Formula & Case & Functional & Remark & s-projected atomic spin population (PAW sphere) [electrons] & Atomic p spin population (PAW sphere) [electrons] & d-projected spin population within the atomic PAW sphere [electrons] \\
\hline
amorphous InGaZnO4 (cooled at 3 K/ps) & Zn atom (neighbours O at 1.94, 1.98 and 2.02 Å; nearest metal Ga at 2.84 Å; 2.06 Å from the defect) at an O vacancy holding one H (charge 0; as H on metal; the missing O was bonded to 1 In, 1 Ga and 2 Zn; nearest metals Ga at 1.8 Å, Zn at 2.1 Å, In at 2.4 Å, Zn at 2.5 Å and Ga at 3.5 Å) & LAK on r2SCAN geometries & a learned potential made the glass; it may ionize in a larger cell; this form is never the stable one in HSE06 & 0.047 & 0.050 & 0.009 \\
amorphous indium gallium zinc oxide with an atomic ratio of In:Ga:Zn = 2:3:1 & In atom (neighbours O at 2.09, 2.12, 2.18, 2.19 and 2.26 Å; nearest metal Ga at 3.09 Å; 4.0 Å from the defect) at an O vacancy (charge +1; the missing O was bonded to 1 In, 2 Ga and 1 Zn; nearest metals Ga at 1.8 Å, Ga at 2.3 Å, In at 2.3 Å, Zn at 2.8 Å and Ga at 3.4 Å) & LAK on r2SCAN geometries & a learned potential made the glass; this form is never the stable one in HSE06 & 0.001 & -0.001 & 0.000 \\